{"compound": "SnSiGe2", "space_group": "P-4m2", "method": "MACE-MPA-0 (machine-learned potential)", "volume [Å³/atom]": 25.0}
{"compound": "half-Heusler HfIrAs", "space_group": "F-43m", "method": "PET-OMAD-S (machine-learned potential)", "volume [Å³/atom]": 18.7}